diffusion of the pair of substitutional Sb and a vacancy on Si sites along the (211) twin boundary in C11b MoSi2 by RPBE (remark: not checked against measurements) -> migration barrier along [1-20] 2.00 eV, migration barrier along [21-5] 2.00 eV, migration barrier along the easiest direction, referenced to bulk 1.11 eV